DFT results

According to PET-OMAD-S (machine-learned potential), ordered AgIn0.5Ga0.5Te2 (space group I-4) has an E_f of -0.21 eV/atom.
Experiment gives unstrained Ti2AlC (211 MAX phase, P63/mmc) a density of 4.1 g/cm³. Experiment gives unstrained Ti2AlC (Cr2AlC type, P63/mmc) a = 3.04 Å. According to DFT-PBEsol, H-phase Ti2AlC (+1% biaxial strain parallel to (0001)) has a lattice parameter a of 3.068 Å, a lattice parameter c of 13.57 Å, a ρ of 4.045 g/cm^3, a mean NN distance of 2.294 Å, a minimum distance from Ti to its nearest neighbors of 2.100 Å and a longest Ti–neighbour distance in the first coordination sphere of 2.100 Å.